Compound & Symmetry & Case & Functional & Remark & Result \\
\hline
Ta$_4$VW & Pmmm, No. 47 & (2,2) superlattice & PET-OMAD-S (machine-learned potential) & - & volume per atom 16.5 Å3/atom \\
Ir$_4$CoPtNi$_2$ & P$\bar{4}$m2, No. 115 & (1,1) superlattice & PET-OMat-S (machine-learned potential) & - & volume per atom 13.3 Å3/atom \\
CdSe & P63/mmc & - & DFT (PBEsol) & - & density of states within about 0.4 eV of the Fermi energy 0.134 states/eV per atom \\
Ta2Zn3Pt3 & Pmc21 & 2 + 2 superlattice & r2SCAN meta-GGA & - & density 15.30 g/cm³; nearest-neighbor distance averaged over all atoms 2.653 Å; unit-cell parameter a 9.126 Å; unit cell dimension b 5.499 Å; lattice parameter c 4.944 Å; mean interatomic distance between zinc and its 12 nearest neighbouring atoms 2.796 Å \\
Co$_3$Ni & C2/m, No. 12 & - & PET-OMat-S (machine-learned potential) & - & volume per atom 10.8 Å3/atom \\
TiRhCu & Cmcm & - & SevenNet-0 (machine-learned potential) & doubtful: it relaxed to a cell whose proportions differ from the given one's by over 8% & incompressibility 168 GPa \\
Ag2AlGaS4 & P3m1 & 3 + 3 superlattice & r2SCAN meta-GGA & - & E$_f$ -0.68 eV atom⁻¹ \\
HfTiSe3 & P21/m & - & DFT (PBEsol) & - & density 7.476 g/cm³; nearest-neighbor distance averaged over all atoms 2.573 Å; unit-cell parameter a 6.402 Å; unit cell dimension b 3.570 Å; lattice parameter c 9.281 Å; conventional-cell β 104.0 ° \\
LiNbO3-type ZnSnO3 & R3c & - & HSE06+BSE & - & n(589 nm) with excitonic effects 2.121 \\
Sc$_2$Pt$_2$Pd$_2$ZnCd & P$\bar{4}$m2, No. 115 & (1,1) superlattice & DFT (PBEsol) & - & density of states within about 0.4 eV of the Fermi energy 0.397 states/eV per atom \\
Ba2Mg4CoPt & Amm2 & 1 + 1 superlattice & MACE-MPA-0 (machine-learned potential) & - & E$_f$ -0.23 eV atom⁻¹ \\
NbMoWAl & P4/mmm, No. 123 & (1,1) superlattice & mBEEF & doubtful: it includes the strain energy of another functional's geometry & E$_f$ -0.01 eV atom⁻¹ \\